## low-density amorphous InGaZnO<sub>4</sub> (5.24 g/cm³), O atom (bonded to 2 In and 2 Zn; 2.63 Å from the defect) at interstitial H (charge +1; as a hydroxyl; nearest metals Zn at 2.4 Å, Zn at 2.4 Å, In at 2.7 Å, In at 2.7 Å and In at 2.7 Å)
DFT-r2SCAN results
remark: such values missed their lab check; a learned potential made the glass
quadrupole coupling C_Q of ¹⁷O: -1.29 MHz
field-gradient asymmetry η: 0.17